formula; space group; functional; remark; energy relative to the P1 phase [meV/atom]
TeSe; Fm-3m; DFT-HSE06; doubtful: it includes the strain energy of another functional's geometry; 176.3
trigonal ZrSeTe; P3m1; HSE06+D3(BJ); doubtful: it includes the strain energy of another functional's geometry; -6.97